Computed values

Crystal & Symmetry & Case & Functional & Remark & Harmonic average of the effective mass of holes over crystal directions [m0] \\
\hline
W3MoSe8 & Pmm2 & - & GFN1-xTB (tight binding) & - & 0.760 \\
ZnSnO2 & P4mm & - & LDA & doubtful & 0.964 \\
TiSn2S3Se3 & P3m1 & biaxial ε∥ = +2.4%, (0001) plane & r²SCAN+rVV10 & - & 0.631 \\
AlNO4 & P3121 & - & LAK & doubtful & 7.235 \\